compound & symmetry & method & result & lab value \\
\hline
tetragonal SrC2 & I4/mmm & TASK & calculated smallest direct gap 3.397 eV & - \\
C40 TiSi2 & P6222 & r²SCAN+rVV10 & calculated band gap 0.00 eV & TiSi2 (face-centred orthorhombic, Fddd): band gap 0 eV (a metal, no gap) \\